Simulation summary

PBE gives Sn4GeCSi10 (Pm) a density of states within about 0.4 eV of the Fermi level of 0.082 states/eV per atom and an energy of mixing from Sn2GeSi5 and Sn2CSi5 in the R3m structure of 3.227 meV/atom.